With r2SCAN+rVV10, we obtain for P42/nmc ZrO2(001) on R-3m Sr3V2O8(01-12) a work of separation (WoS) of 0.948 J m⁻², a minimum atom–atom distance between film and substrate of 2.09 angstrom and an interface dipole potential step ΔV of 1.64 eV.
With r2SCAN+rVV10, we obtain for the lanthanum oxyorthosilicate (010) [P2_1/c]/terbium nitride (100) [Fm-3m] interface a work of separation (WoS) of 0.798 J m⁻², a minimum atom–atom distance between film and substrate of 2.28 angstrom and an interface dipole potential step ΔV of 0.111 eV.
Calculations on the YbPd(110) [Pm-3m]/aluminum fluoride (01-12) [R-3c] interface, lattice match 2 with r2SCAN+rVV10 yield a minimum atom–atom distance between film and substrate of 2.24 angstrom and an interface dipole potential step ΔV of -2.99 eV.
With r2SCAN+rVV10, we obtain for the TiW(110) [Fd-3m] [bcc (110)]/Rb2PtS2(011) [Immm] interface a minimum atom–atom distance between film and substrate of 2.35 angstrom and an interface dipole potential step ΔV of 2.96 eV.
Calculations on the RbErS2(10-11) [R-3m]/molybdenum ditelluride (0001) [P6_3/mmc] heterointerface, lattice match 2 with r2SCAN+rVV10 with HSE06 band edges (remark: 4f levels left out) yield a valence band lineup (RbErS2 measured from MoTe2) of -0.444 eV and a conduction band lineup (RbErS2 measured from MoTe2) of 1.51 eV.
Calculations on the scandium monogermanide (001) [Cmcm]/Zn2PN3(100) [Cmc2_1] interface with r2SCAN+rVV10 yield a minimum atom–atom distance between film and substrate of 2.10 angstrom and an interface dipole potential step ΔV of -0.271 eV.
Calculations on the Ge2As2Te5(0001) [P-3m1]/indium tantalate (010) [P2/c] interface with r2SCAN+rVV10 yield a work of separation (WoS) of 0.469 J m⁻², a minimum atom–atom distance between film and substrate of 2.92 angstrom and an interface dipole potential step ΔV of -0.709 eV.
With r2SCAN+rVV10, we obtain for the niobium nitride (100) [Fm-3m]/zirconium disilicide (021) [Cmcm] interface a work of separation (WoS) of 1.75 J m⁻², a minimum atom–atom distance between film and substrate of 2.25 angstrom and a ΔΦ (NbN relative to ZrSi2) of -1.67 eV.
Calculations on cubic NbInBa2O6 (Fm-3m, cubic) with r2SCAN yield a heat of formation of -2.90 eV per atom.
Calculations on the lithium iodide (100) [Fm-3m]/CsS(011) [Immm] interface with r2SCAN+rVV10 yield a work of separation (WoS) of 0.160 J m⁻², a minimum atom–atom distance between film and substrate of 3.88 angstrom and an interface dipole potential step ΔV of 0.149 eV.
With r2SCAN, we obtain for a Pb3Ti gate on a-ZrO2 (remark: a learned potential made the glass) a separated-electrode WF of 3.71 eV and an unrelaxed W_sep of 1.01 J m⁻².
Calculations on silver(100) [Fm-3m] on a calcium telluride (100) [Fm-3m] substrate with r2SCAN+rVV10 with HSE06 band edges (remark: this method failed a lab check: a barrier's change between two metals on one substrate) yield an electron injection barrier of 0.664 eV and a hole injection barrier of 1.36 eV.
Calculations on the tungsten diboride (0001) [P6_3/mmc]/ruthenium(0001) [P6_3/mmc] interface, lattice match 2 with r2SCAN+rVV10 yield a work of separation (WoS) of 5.88 J m⁻², a minimum atom–atom distance between film and substrate of 2.49 angstrom and a ΔΦ (WB2 relative to Ru) of -0.251 eV.
With r2SCAN+rVV10 with HSE06 band edges, we obtain for tantalum carbide (100) [Fm-3m] on an arsenic telluride (001) [C2/m] substrate (remark: this method failed a lab check: a barrier's change between two metals on one substrate) an electron injection barrier of 0.332 eV and a hole injection barrier of 0.333 eV.
With r2SCAN+rVV10, we obtain for a gallium selenide/hafnium nitride iodide van der Waals heterostructure a binding energy Eb of 13.6 meV/Å^2, a van der Waals gap of 3.75 angstrom and a potential step due to the interface dipole of 0.0407 eV.
With r2SCAN+rVV10 with HSE06 band edges, we obtain for PdSe2 on WTeS (remark: this method failed a lab check: barrier for holes) a valence band lineup (WTeS measured from PdSe2) of -0.0521 eV.
With r2SCAN+rVV10, we obtain for a PbBi2Te4/platinum disulfide van der Waals heterostructure a binding energy Eb of 13.9 meV/Å^2, a van der Waals gap of 3.51 angstrom and a potential step due to the interface dipole of -0.103 eV.
Calculations on palladium silicide (10-10) [P-62m] on a beryllium selenide (110) [F-43m] substrate with r2SCAN+rVV10 with HSE06 band edges (remark: this method failed a lab check: a barrier's change between two metals on one substrate) yield an electron injection barrier of 1.68 eV and a hole injection barrier of 1.66 eV.
Calculations on PtGe on GaSb(001) with r2SCAN yield an interface energy E_int of 0.405 J m⁻².
With r2SCAN+rVV10, we obtain for Ir(001) on NaF(110) (rock salt structure) (remark: this method failed a lab check: a work of adhesion's change between two substrates) an interfacial cleavage energy of 0.810 J m⁻², a min(W_sep, 2γ_metal) of 0.813 J m⁻² and a contact angle (CA) of 140 deg.
Calculations on F-43m GaP(110) on Imma MgB7(001) with r2SCAN+rVV10 with HSE06 band edges yield a valence band lineup (GaP measured from MgB7) of 0.324 eV and a conduction band lineup (GaP measured from MgB7) of 0.384 eV.
Calculations on the cobalt aluminide (110) [Pm-3m]/magnesium orthogermanate (110) [Fd-3m] interface with r2SCAN+rVV10 (remark: this method failed a lab check: work of separation) yield a work of separation (WoS) of 1.99 J m⁻².
Calculations on In0.875Al0.125P0.9375Sb0.0625/In0.25Al0.75P0.5Sb0.5 on InP(110) with HSE06+SOC yield a conduction band lineup (In0.25Al0.75P0.5Sb0.5 measured from In0.875Al0.125P0.9375Sb0.0625) of 0.403 eV and a calculated energy gap of In0.875Al0.125P0.9375Sb0.0625 of 1.29 eV.
Calculations on the beryllium(0001) [P6_3/mmc]/copper gallium sulfide (101) [I-42d] interface with r2SCAN+rVV10 yield a minimum atom–atom distance between film and substrate of 2.09 angstrom and an interface dipole potential step ΔV of 0.784 eV.
With r2SCAN+rVV10, we obtain for P-4m2 HgCdTe2(100) [zincblende (110)] on F-43m SiGe(110) a work of separation (WoS) of 1.23 J m⁻², a minimum atom–atom distance between film and substrate of 2.43 angstrom and an interface dipole potential step ΔV of -0.496 eV.
Calculations on Na(110) on Mg-ended KMgF3(001) (cubic perovskite structure) with r2SCAN+rVV10 with HSE06 band edges yield an electron injection barrier of 2.35 eV.
With r2SCAN+rVV10 with HSE06 band edges, we obtain for a zirconium disulfide/molybdenum disulfide van der Waals heterostructure (remark: this method failed a lab check: barrier for holes) a valence band lineup (MoS2 measured from ZrS2) of 0.732 eV.
Calculations on the palladium monotelluride (10-10) [P6_3/mmc]/lanthanum disilicate (001) [P2_1/c] interface with r2SCAN+rVV10 (remark: this method failed a lab check: work of separation) yield a work of separation (WoS) of 0.522 J m⁻².
Calculations on V4C (I41/amd) with r2SCAN yield a net spin moment of 0.00 μ_B/atom.
Calculations on GaP0.4375Sb0.5625/AlP0.375Sb0.625 on InP(110) with HSE06+SOC yield a conduction band lineup (AlP0.375Sb0.625 measured from GaP0.4375Sb0.5625) of 0.0671 eV, a valence band lineup (GaP0.4375Sb0.5625 measured from AlP0.375Sb0.625) of 0.392 eV, a calculated energy gap of GaP0.4375Sb0.5625 of 0.915 eV and a calculated energy gap of AlP0.375Sb0.625 of 1.37 eV.
With r2SCAN+rVV10 with HSE06 band edges, we obtain for the Ca2ZnN2(001) [I4/mmm]/germanium(100) [Fd-3m] heterointerface a valence band lineup (Ca2ZnN2 measured from Ge) of -0.546 eV and a conduction band lineup (Ca2ZnN2 measured from Ge) of 0.382 eV.
With r2SCAN with hybrid band edges, we obtain for amorphous Sr0.8Lu0.2O1.1 on GaN (remark: a learned potential made the glass) a valence-edge offset (barrier for holes) of 0.175 eV.